r2SCAN predicts that HfRh2P2 (P-3m1) has a cell volume per atom of 16 Å^3/atom.